Computed values

Calculations on Zr₂O in Pnnm, no. 58 with HSE06 yield a volume per atom of 15.7 Å³/atom.